First-principles data

With r²SCANh, we obtain for CuMnO(PO4) (space group C2/c) a theoretical bandgap of 1.51 eV. With GGA-PBE, we obtain for LuIrIn5 (space group P4/mmm) a magnetic moment of 0.00 μB per atom. With r²SCAN, we obtain for EuFe4Al8 (space group I4/mmm) a largest site-resolved magnetic moment of 6.68 μB, a saturation magnetic polarisation J_s of 0.05 T, an absolute value of the spin polarization at E_F of 52 % and a ferromagnetic stabilization energy relative to the lowest competing magnetic order of -20 meV per magnetic atom. With r²SCAN+U, we obtain for MnWI5 (space group Cmme) a magnetic moment of 0.00 μB per atom. Calculations on Al3RhO6 (space group R-3) with r²SCAN+rVV10 yield a magnetic moment of 0.00 μB per atom. With r²SCAN, we obtain for chalcopyrite CuAlSe2 an enthalpy of formation of -0.76 eV per atom. With a test of r²SCAN+U+rVV10's magnetic order (no splitting calculated), we obtain for VCl3 (space group P-1) an average altermagnetic spin splitting (HSE06) of 0.000 eV. Calculations on Eu2SiSe4 (space group P2_1) with GGA-PBEsol yield a f-electron excitation energy to the unoccupied bands in the Hubbard-I approximation of 2.2 eV. Calculations on MgSe (space group I-43m) with HSE yield a theoretical bandgap of 3.70 eV. Experimentally, MgSe (zinc blende, F-43m) has a band gap of 4.05 eV (300 K). Calculations on ZrB6 (space group Pm-3m) with GGA-PBE yield a magnetic moment of 0.00 μB per atom. Calculations on Ag3Mg8Al3S14 (space group P21) with HSEsol yield a theoretical direct gap E_g^dir of 3.77 eV, a theoretical density of 2.84 g/cm^3 and an E_hull (compound itself excluded from the hull) of 38 meV atom⁻¹. Calculations on BaMgPt (space group Pnma) with GGA-PBE yield a theoretical density of 7.31 g/cm^3, an E_hull (compound itself excluded from the hull) of -27 meV atom⁻¹, a cohesive energy of 3.66 eV per atom and a DOS at E_F of 0.32 per eV per atom. Calculations on Mo5Se6Cl6 (space group P31m) with r²SCAN+rVV10 yield a theoretical density of 5.28 g/cm^3, an E_hull (compound itself excluded from the hull) of 11 meV atom⁻¹ and a cohesive energy of 4.17 eV per atom. Calculations on Rb2BaP2O7 (space group R-3m) with HSE yield an atomic volume of 19.4 Å3/atom. Calculations on RbCdAs (space group P-6m2) with r²SCAN yield an atomic volume of 32.6 Å3/atom. Calculations on Pd3H2 (space group P-3m1) (element: H) with r²SCAN yield an energy above the convex hull with all hydrogen removed of 1 meV atom⁻¹.